Calculated properties

RhPt₄, (110) film, parent-cubic {210} orientation, thickness of about 9 Å, with replacement of the outermost platinum by palladium; r2SCAN; E_vac − EF: 4.9 eV
La₂AsTe (P4/mmm, tetragonal), Te(As)× center, 32-atom cell, chemical potentials of the pure elements; HSE06 (remark: doubtful: it includes the strain energy of another functional's geometry); defect formation enthalpy ΔHf: -0.2 eV
TiHf₂TaSe₈ (P2/m, monoclinic), vanadium substituting for Hf (site 1 of 2), 1 out of 4; optB88-vdW; density of electronic states g(E) within roughly 0.4 eV on either side of the Fermi level: 0.470 states/eV per atom; degree of spin polarisation around EF: 27.63 %; total spin moment ms of the cell: 1.535 Bohr magnetons; largest atomic spin magnetic moment: 1.424 Bohr magnetons
CaZr₄Zn₅(101) surface (P4/mmm, tetragonal), film 9.9 angstroms in thickness; r²SCAN+rVV10; computed E_gap: 0.0 eV
MgZn₃O₄ (Pmc2₁, orthorhombic), N(O) center (site 3 of 4), 1 out of 16; r2SCAN; total spin moment ms of the cell: 1 Bohr magnetons; largest atomic spin magnetic moment: 0.585 Bohr magnetons
Ag₆Cd₂HgSn₃S₆Se₆ (P1, triclinic); r2SCAN (remark: doubtful: the gap is so narrow that the bands may be inverted); electron effective mass m*: 0.06 m_e
YFeF₆(001) surface (Fm3̄m, cubic), film 12.3 angstroms in thickness; PBEsol+SOC; largest atomic spin magnetic moment: 4.180 Bohr magnetons; largest absolute orbital contribution to an atom's magnetic moment: 0.013 Bohr magnetons
TaNbCo₃Al₃ (P4mm, tetragonal), Ru(Co) center (next to 4 Al, 4 Co and 4 Ta), 1 out of 12; PBEsol; substitutional energy: -0.5 eV
Cr5Ir (P4/mmm), (110) surface, 6.0 Å film; SevenNet-l3i5 (machine-learned potential); surface energy σ: 3.1 J m-2
D022 VAl₃, Rh(V) center, 1 out of 9; r2SCAN; substitutional energy: -0.5 eV
InSb₂Se (R3m, rhombohedral), sheet, 2-layer-thick film; HSE06+D3(BJ); density of electronic states g(E) within roughly 0.2 eV on either side of the Fermi level: 0.328 states/eV per atom
BaBi₂F₁₂ (P1̄, triclinic), V(F)× center (site 3 of 6), 30-atom cell, chemical potentials of the pure elements; r²SCAN+D3(BJ); defect formation enthalpy ΔHf: 2.2 eV
TaNbO5 (Cc), neutral Nb vacancy, 28-atom cell; LDA; total spin moment ms of the cell: 3 Bohr magnetons; largest atomic spin magnetic moment: 1.009 Bohr magnetons
Li₂TlAsI₆ (R3̄, rhombohedral); HSE12s; computed lowest direct band-gap energy E_dir: 2.610 eV; harmonic mean of the directional hole effective masses: 0.521 m_e
Cu₂GeS₃ (Imm2, orthorhombic), B(Ge) center, 1 out of 5; HSE06 (remark: doubtful: it includes the strain energy of another functional's geometry); substitutional energy: 0.5 eV
In₂AlP₃(010) surface (Cm, monoclinic), film 6.1 angstroms in thickness; PBEsol; computed E_gap: 0.4 eV
IrNi(101̄0) surface (R3̄m, rhombohedral), film 3.8 angstroms in thickness; r2SCAN; surface energy σ: 2.6 J m-2
SrCa₅O₆ (C2/m, monoclinic); MACE-MPA-0 (machine-learned potential) (remark: without LO-TO splitting); highest phonon wavenumber at q = 0 (without LO–TO splitting): 451 cm-1
Te₂As₂S (R3̄m, rhombohedral), sheet, 2-layer-thick film; HSE06+D3; electron effective mass m*: 0.09 m_e
UCoGe (Pnma), (010) surface, 8.7 Å film; PBEsol; surface energy σ: 1.7 J m-2
TaTi₃V₆W₂ (R3m, rhombohedral); HSE12s; density of electronic states g(E) within roughly 0.4 eV on either side of the Fermi level: 1.296 states/eV per atom; mixing energy relative to Ta₂V₃W and Ti₂V₃W in the R3̄m structure: 1.956 meV atom⁻¹
Cs₅Br₃I₂ (C2/m, monoclinic), S(I) center, 1 out of 6; HSE06; computed widest gap in the density of states around EF: 2.353 eV; computed highest occupied to lowest unoccupied eigenvalue gap: 1.916 eV; total spin moment ms of the cell: 1 Bohr magnetons
La2Pt8Cu2AlGa3 (Pm); PET-OMat-S (machine-learned potential); E_f: -0.8 eV per atom
HgS (P42/mnm), (101) surface, 14.4 Å film; r2SCAN; surface energy σ: 0.0 J m-2